Computed values

Q: What does GGA-PBE give for a (11-20) film of CrNbC2 (about 7 Å thick (on the ordered crystal's own axes)) (remark: doubtful)?
A: The DOS within ~0.2 eV of E_F is 0.845 states/eV per atom.

Q: What does GGA-PBEsol give for Co3Pd in Pmmm?
A: The DOS within ~0.2 eV of E_F is 1.017 states/eV per atom, the spin polarization near the Fermi level is -72.07 % and the largest local spin magnetic moment μ_spin is 1.807 μ_B.

Task: estimate the SCAN result for the LiCd(311) surface in Fd-3m, no. 227 (t_film = 7.8 Å).
Answer: DOS within ~0.2 eV of E_F 0.337 states/eV per atom

Task: estimate the GGA-PBEsol result for the fcc palladium(001) surface (t_film = 9.7 Å).
Answer: DOS within ~0.2 eV of E_F 2.090 states/eV per atom

Q: What does GGA-PBEsol give for the Ni2GaAl2(11-20) surface in P3m1, no. 156 (t_film = 6.0 Å) (remark: doubtful)?
A: The DOS within ~0.2 eV of E_F is 0.486 states/eV per atom.

Q: What does GGA-PBE give for the NbW2(010) surface in Fmmm, no. 69 (t_film = 4.5 Å)?
A: The DOS within ~0.2 eV of E_F is 1.089 states/eV per atom.

Task: estimate the GGA-PBEsol result for the WC-type molybdenum phosphide(11-20) surface (t_film = 4.8 Å).
Answer: DOS within ~0.2 eV of E_F 0.403 states/eV per atom

Task: estimate the GGA-PBEsol result for the GaHg(001) surface in P2_13, no. 198 (t_film = 11.4 Å).
Answer: DOS within ~0.2 eV of E_F 0.311 states/eV per atom

Q: What does r²SCAN give for a film with its surfaces parallel to the (001) planes of molybdenum digermanide (MoGe2) (thickness ~12 Å, Al replacing the outermost Ge atoms)?
A: The DOS within ~0.2 eV of E_F is 0.745 states/eV per atom.

Task: estimate the PBE+D3(BJ) result for a sheet of HfTaSe4 in C2/m (1 layer).
Answer: DOS within ~0.2 eV of E_F 0.364 states/eV per atom

Task: estimate the GGA-PBE result for Ir3Rh in I4/mmm, no. 139.
Answer: DOS within ~0.2 eV of E_F 1.000 states/eV per atom and mean magnitude of the group velocity on the Fermi surface 5.593 10⁵ m/s

Q: What does GGA-PBE give for ThCr2Si2-type SrCo2P2?
A: The DOS within ~0.2 eV of E_F is 0.686 states/eV per atom, the spin polarization near the Fermi level is 32.17 % and the largest local spin magnetic moment μ_spin is 0.350 μ_B.